Computed values

manganese aluminum boride Mn3AlB [Pm-3m, #221], double counting: fixed, bands: pbesol, kelvin: 600 by PBEsol+DMFT at 600 K with a fixed double counting -> magnetic ions' share of the states at the poorer edge of the gap by DMFT, taken as 0 if there is no gap or a wide band sets it 0.00 %
Co2N [P-4m2] by r2SCAN -> largest atomic moment 1.38 μB, magnetisation 1.15 T, size of the spin polarisation at Fermi level 79 %, lead of parallel spins over the best other order 25 meV per magnetic atom
intermetallic YVCo3 [Fm-3m, #225] by r2SCAN (remark: the magnetic order is undecided) -> magnetic moment 0.34 μB/atom
scandium molybdenum nitride ScMoN2 [F-43m, #216] by r2SCAN -> formation energy -1.39 eV/atom
manganese tantalum nitride MnTaN [P4/nmm, #129], double counting: following, bands: pbesol, kelvin: 600 by PBEsol+DMFT at 600 K -> magnetic ions' share of the states at the poorer edge of the gap by DMFT, taken as 0 if there is no gap or a wide band sets it 0.00 %
platinum chromium oxide Pt2CrO7 [P63mc, #186] by r2SCAN+rVV10 -> density 6.74 g/cm³, energy above competing phases 217 meV/atom, cohesive energy 4.46 eV/atom
In5Al7O18 [P-31m] by HSE06 -> magnetic moment 0.00 μB/atom
cesium vanadium sulfide CsVS2 [I4122, #98] by r2SCAN+rVV10 -> magnetic moment 0.50 μB/atom
Sr5P2O2 [P4/nmm, #129] by r2SCAN -> magnetic moment 0.00 μB/atom
Cr2Co3H6 [C2/m] by r2SCAN -> largest atomic moment 2.04 μB, magnetisation 0.00 T, size of the spin polarisation at Fermi level 0.00 %, lead of parallel spins over the best other order -51 meV per magnetic atom
lanthanum rhodium selenide La3RhSe2 [P-3m1, #164], (0001) surface by r2SCAN -> surface energy 0.81 J/m2
AuWSe3 [P21/m] by r2SCAN+rVV10 -> formation energy -0.37 eV/atom
Al3VO7 [C2] by r2SCAN -> volume 9.7 Å³/atom
Sc6Ir2B [P21/c], no spin by r2SCAN -> density 6.17 g/cm³, cohesive energy 5.53 eV/atom, states at Fermi level 0.924 per eV per atom
intermetallic Mn4Ir3Al [P4/mmm, #123] by r2SCAN -> magnetic moment 0.04 μB/atom
titanium tungsten oxide TiW2O6 [Cmmm, #65] by r2SCAN+U -> density 8.03 g/cm³, energy above competing phases 245 meV/atom
RbN [P4/nmm] by r2SCAN -> largest atomic moment 0.15 μB, magnetisation 0.00 T, size of the spin polarisation at Fermi level 0.00 %
lead zirconium oxide Pb2ZrO5 [I4/mmm, #139] by r2SCAN+rVV10 -> formation energy -2.02 eV/atom
IrO2 [I41/amd] by r2SCAN -> magnetic moment 0.00 μB/atom
frankdicksonite (barium fluoride) by r2SCAN -> density 4.90 g/cm³, energy above competing phases -848 meV/atom, cohesive energy 5.45 eV/atom [observed: density = 4.83 g/cm³ (fluorite), cohesive energy = 366.7 kcal/mol]
Mg2CoNi3 [R-3m] by r2SCAN -> formation energy -0.11 eV/atom
titanium dioxide [Pnma, #62] by HSE06 -> theoretical least direct gap 4.95 eV [observed: TiO2 (anatase, I41/amd): smallest direct gap = 3.5 eV]
AgAu2O4 [Cmmm] by r2SCAN -> density 8.59 g/cm³, energy above competing phases 80 meV/atom, cohesive energy 3.12 eV/atom
T′-neodymium cuprate by r2SCAN linear response, Monte Carlo -> Néel temperature by linear response 141 K [observed: Néel temperature = 250 K (approximate, Cu sublattice ordering)]
MoGa2As4 [P-6m2] by r2SCAN -> shear modulus 44 GPa, Young's modulus 110 GPa
PtTiSF6 [C2221] by r2SCAN+U+rVV10 -> volume 13.6 Å³/atom
Fe4CoB2P [I4/mcm] by r2SCAN -> density 7.35 g/cm³, energy above competing phases 59 meV/atom, cohesive energy 5.16 eV/atom, states at Fermi level 0.79 per eV per atom
tantalum iron carbide TaFe5C [P4/mmm, #123], (110) surface by r2SCAN -> surface energy 2.30 J/m2
CuGaO [I4/mmm] by r2SCAN -> magnetic moment 0.00 μB/atom
PdGeAs2 [P212121, #19] by r2SCAN+rVV10 -> formation energy -0.25 eV/atom
cobalt palladium sulfide Co4Pd12S7 [I-43m, #217] by r2SCAN -> shear modulus 40 GPa, Young's modulus 109 GPa
yttrium scandium zirconium phosphide Y2Sc2ZrP3 [P-1, #2] by r2SCAN+rVV10 -> largest atomic moment 0.66 μB, magnetisation 0.00 T, size of the spin polarisation at Fermi level 5 %